Simulation summary

Formula & System & Functional & Remark & Result \\
\hline
In-Ga-Zn oxide (amorphous, 2:1:3 metal atomic ratio) & O vacancy (charge +1; the missing O was bonded to 1 In and 2 Zn; nearest metals In at 1.4 Å, Zn at 2.5 Å, Zn at 2.8 Å, In at 3.0 Å and Zn at 3.2 Å) & LAK on r2SCAN geometries & not checked against measurements; a learned potential made the glass; this form is never the stable one in HSE06 & overall ESR hyperfine broadening from In, Ga and H nuclei (standard deviation σ) 430.7 mT; RMS field spread σ$_B$ of the whole In, Ga and H EPR hyperfine pattern about its center of gravity (largest single-nucleus contribution excluded) 7.1 mT; unpaired-spin participation ratio relative to the cell size (about 160 atoms) 0.038 \\
InGaZnO$_4$ (amorphous, quench rate = 3 K/ps) & interstitial H (charge 0; as H on metal; nearest metals Zn at 1.8 Å, Zn at 1.9 Å, In at 2.5 Å, Ga at 2.8 Å and Zn at 3.4 Å) & LAK on r2SCAN geometries & not checked against measurements; a learned potential made the glass; the structure isn't a minimum in HSE06; this form is never the stable one in HSE06 & overall ESR hyperfine broadening from In, Ga and H nuclei (standard deviation σ) 17.4 mT; RMS field spread σ$_B$ of the whole In, Ga and H EPR hyperfine pattern about its center of gravity (largest single-nucleus contribution excluded) 9.5 mT; unpaired-spin participation ratio relative to the cell size (about 170 atoms) 0.050 \\
amorphous InZnO_x (In/Zn = 1/5) & O vacancy (charge +1; the missing O was bonded to 4 Zn; nearest metals Zn at 1.8 Å, Zn at 2.1 Å, Zn at 2.3 Å, Zn at 2.6 Å and Zn at 3.6 Å) & DFT (r2SCAN) & not checked against measurements; a learned potential made the glass; it may ionize in a larger cell; this form is never the stable one in HSE06 & overall ESR hyperfine broadening from In, Ga and H nuclei (standard deviation σ) 6.5 mT; RMS field spread σ$_B$ of the whole In, Ga and H EPR hyperfine pattern about its center of gravity (largest single-nucleus contribution excluded) 4.3 mT; unpaired-spin participation ratio relative to the cell size (about 150 atoms) 0.093 \\
amorphous In-Ga-Zn oxide (In:Ga:Zn = 1:3:6) & O vacancy (charge +1; the missing O was bonded to 2 Ga and 1 Zn; nearest metals Ga at 1.7 Å, Zn at 2.6 Å, Zn at 3.1 Å, Ga at 3.2 Å and Zn at 3.5 Å) & DFT (r2SCAN) & not checked against measurements; a learned potential made the glass; this form is never the stable one in HSE06 & overall ESR hyperfine broadening from In, Ga and H nuclei (standard deviation σ) 134.0 mT; RMS field spread σ$_B$ of the whole In, Ga and H EPR hyperfine pattern about its center of gravity (largest single-nucleus contribution excluded) 27.3 mT; unpaired-spin participation ratio relative to the cell size (about 150 atoms) 0.025 \\
amorphous Ga$_2$O$_3$ (a-Ga$_2$O$_3$) & O vacancy (charge +1; the missing O was bonded to 3 Ga; nearest metals Ga at 1.7 Å, Ga at 1.7 Å, Ga at 2.5 Å, Ga at 3.1 Å and Ga at 3.1 Å) & DFT (r2SCAN) & not checked against measurements; a learned potential made the glass; this form is never the stable one in HSE06 & overall ESR hyperfine broadening from In, Ga and H nuclei (standard deviation σ) 90.1 mT; RMS field spread σ$_B$ of the whole In, Ga and H EPR hyperfine pattern about its center of gravity (largest single-nucleus contribution excluded) 33.3 mT; unpaired-spin participation ratio relative to the cell size (about 180 atoms) 0.038 \\
amorphous In-Ga-Zn oxide (In:Ga:Zn = 2:1:1) & O vacancy holding one H (charge 0; with one electron trapped on metals) & DFT (r2SCAN) & not checked against measurements; a learned potential made the glass; such forms are almost never the stable ones; some sites may ionize in a larger cell; some sites ionize in HSE06 & site-averaged root-mean-square width of the overall ESR hyperfine envelope from In, Ga and H nuclei (4 sites) 130.8 mT; smallest overall electron spin resonance rms line width due to In, Ga and H hyperfine structure among 4 sites 42.9 mT; largest overall EPR linewidth (standard deviation) from In, Ga and H hyperfine interactions across 4 sites 257.2 mT; 1σ spread of ΔB$_{rms}$ for the full ESR pattern from In, Ga and H hyperfine splittings (4 sites) 90.3 mT \\
In-Ga-Zn oxide (amorphous, 1:4:1 metal atomic ratio) & O vacancy (charge +1; the missing O was bonded to 1 In and 3 Ga; nearest metals Ga at 1.8 Å, Ga at 2.1 Å, Ga at 2.5 Å, In at 2.5 Å and Ga at 3.2 Å) & HSE06 on r2SCAN geometries & not checked against measurements; a learned potential made the glass; this form is never the stable one in HSE06 & overall ESR hyperfine broadening from In, Ga and H nuclei (standard deviation σ) 138.1 mT; RMS field spread σ$_B$ of the whole In, Ga and H EPR hyperfine pattern about its center of gravity (largest single-nucleus contribution excluded) 9.8 mT; unpaired-spin participation ratio relative to the cell size (about 170 atoms) 0.020 \\
amorphous InZnO_x (In/Zn = 1/1) & O vacancy (charge +1; the missing O was bonded to 4 In; nearest metals In at 2.1 Å, In at 2.3 Å, In at 2.4 Å, In at 2.4 Å and Zn at 3.3 Å) & HSE06 on r2SCAN geometries & not checked against measurements; a learned potential made the glass; it may ionize in a larger cell; this form is never the stable one in HSE06 & overall ESR hyperfine broadening from In, Ga and H nuclei (standard deviation σ) 211.7 mT; RMS field spread σ$_B$ of the whole In, Ga and H EPR hyperfine pattern about its center of gravity (largest single-nucleus contribution excluded) 73.6 mT; unpaired-spin participation ratio relative to the cell size (about 160 atoms) 0.101 \\
amorphous InGaO_x (In/Ga = 2/1) & O vacancy (charge +1; the missing O was bonded to 2 In and 1 Ga; nearest metals In at 1.8 Å, In at 2.1 Å, Ga at 2.6 Å, Ga at 3.2 Å and Ga at 3.4 Å) & HSE06 on r2SCAN geometries & not checked against measurements; a learned potential made the glass; this form is never the stable one in HSE06 & overall ESR hyperfine broadening from In, Ga and H nuclei (standard deviation σ) 453.1 mT; RMS field spread σ$_B$ of the whole In, Ga and H EPR hyperfine pattern about its center of gravity (largest single-nucleus contribution excluded) 50.7 mT; unpaired-spin participation ratio relative to the cell size (about 180 atoms) 0.030 \\
amorphous GaZnO_x (Ga/Zn = 1/5) & interstitial H (charge 0; as H on metal; nearest metals Zn at 1.7 Å, Zn at 1.8 Å, Zn at 3.1 Å, Zn at 3.3 Å and Ga at 3.3 Å) & DFT (r2SCAN) & not checked against measurements; a learned potential made the glass; the structure isn't a minimum in HSE06; this form is never the stable one in HSE06 & overall ESR hyperfine broadening from In, Ga and H nuclei (standard deviation σ) 5.1 mT; RMS field spread σ$_B$ of the whole In, Ga and H EPR hyperfine pattern about its center of gravity (largest single-nucleus contribution excluded) 0.5 mT; unpaired-spin participation ratio relative to the cell size (about 150 atoms) 0.104 \\
In-Ga-Zn oxide (amorphous, 2:3:1 metal atomic ratio) & O vacancy holding one H (charge 0; as H on metal; the missing O was bonded to 1 In and 2 Ga; nearest metals Ga at 1.9 Å, In at 1.9 Å, Ga at 2.1 Å, Ga at 3.1 Å and Ga at 3.6 Å) & LAK on r2SCAN geometries & not checked against measurements; a learned potential made the glass; this form is never the stable one in HSE06 & overall ESR hyperfine broadening from In, Ga and H nuclei (standard deviation σ) 146.4 mT; RMS field spread σ$_B$ of the whole In, Ga and H EPR hyperfine pattern about its center of gravity (largest single-nucleus contribution excluded) 80.1 mT; unpaired-spin participation ratio relative to the cell size (about 170 atoms) 0.045 \\
In-Ga-Zn oxide (amorphous, 1:3:2 metal atomic ratio) & O vacancy (charge +1; the missing O was bonded to 1 In and 2 Ga; nearest metals Ga at 1.8 Å, Ga at 1.8 Å, In at 2.5 Å, Ga at 3.0 Å and Zn at 3.2 Å) & LAK on r2SCAN geometries & not checked against measurements; a learned potential made the glass; this form is never the stable one in HSE06 & overall ESR hyperfine broadening from In, Ga and H nuclei (standard deviation σ) 46.6 mT; RMS field spread σ$_B$ of the whole In, Ga and H EPR hyperfine pattern about its center of gravity (largest single-nucleus contribution excluded) 25.7 mT; unpaired-spin participation ratio relative to the cell size (about 170 atoms) 0.048 \\